{"formula": "Ag1 Al1 Mg2 Te4", "sg": "I-42m, no. 121", "xc": "PET-OMAD-S (machine-learned potential)", "mean atomic volume [Å³ per atom]": 31.6}
{"formula": "As2 Cu3 W1", "sg": "P-4m2, no. 115", "xc": "HSE06 hybrid DFT", "density of states within about 0.2 eV of the Fermi energy [states/eV per atom]": 0.191, "Voigt–Reuss–Hill shear modulus [GPa]": 43.14, "E_Hill [GPa]": 117.0, "elastic stiffness constant C11 [GPa]": 186.3, "elastic stiffness constant C12 [GPa]": 100.8, "elastic stiffness constant C13 [GPa]": 98.84}
{"formula": "Co2 Mn1 Pd1", "sg": "P4mm, no. 99", "case": "at 9 GPa", "xc": "AM05", "density of states within about 0.2 eV of the Fermi energy [states/eV per atom]": 0.949, "average band velocity magnitude at EF [10⁵ m/s]": 2.632, "spin polarization near EF [%]": -13.00, "maximum local spin moment [μ_B]": 3.263}
{"formula": "C1 Si1 Sn2", "sg": "P3m1, no. 156", "case": "-1% uniaxial strain along [0001]", "xc": "DFT (PBEsol)", "lowest zone-centre optic mode frequency (negative when imaginary) [cm^-1]": 50.25}
{"formula": "Ba1 Ir1 O6 Rh1", "sg": "P312, no. 149", "xc": "DFT (PBEsol)", "lowest zone-centre optic mode frequency (negative when imaginary) [cm^-1]": 84.93}
{"formula": "Hf1 O4 Sr2", "sg": "Pbam, no. 55", "case": "-3% biaxial strain in the (001) plane", "xc": "r2SCAN meta-GGA", "strain energy [meV per atom]": 21.79, "mean biaxial stress (tension positive) [GPa]": -8.074}
{"formula": "Ge1 Hf1 O4", "sg": "Pmmm, no. 47", "xc": "r2SCAN meta-GGA", "transverse acoustic velocity vT in polycrystalline form [km s⁻¹]": 3.827, "elastic-constant Debye temperature TD [K]": 570.9}
{"formula": "Cd2 Mg1 N4 W1", "sg": "I-42m, no. 121", "case": "on the lattice of MgZn2WN4", "xc": "G0W0+BSE", "binding energy of the first direct exciton [eV]": 0.353, "n at 589 nm including e–h interaction": 2.686}
{"formula": "ordered NdNiGe0.5Si0.5", "sg": "P-6m2, no. 187", "xc": "DFT (PBEsol)", "spin polarization near EF [%]": 41.81, "maximum local spin moment [μ_B]": 3.140}
{"formula": "Al1 Au1 Ti1", "sg": "F-43m, no. 216", "xc": "r2SCAN meta-GGA", "bulk modulus [GPa]": 131}
{"formula": "Al3 Co1 Pt2", "sg": "P4/mmm, no. 123", "xc": "PET-OMat-S (machine-learned potential)", "mean atomic volume [Å³ per atom]": 13.7}
{"formula": "Ga1 Na1 Se1 Te1", "sg": "I2_12_12_1, no. 24", "xc": "r2SCAN meta-GGA", "mean atomic volume [Å³ per atom]": 29.7}